Calculated properties

With r2SCAN+rVV10, we obtain for Sn$_{2}$HgMgP$_{4}$ (I$\bar{4}$, #82) (at T = 300 K) a κ$_{L}$ of 4.5 W m-1 K-1, a lattice thermal conductivity without isotope scattering of 4.6 W m-1 K-1, a polycrystalline lattice thermal conductivity (100 nm grain size) of 2.1 W m-1 K-1, a phononic thermal diffusivity of 3.0 mm²/s, a constant-volume heat capacity of 1.49 MJ/(m³ K) and an anharmonic linewidth/frequency (heat-capacity-weighted, %) of 0.92.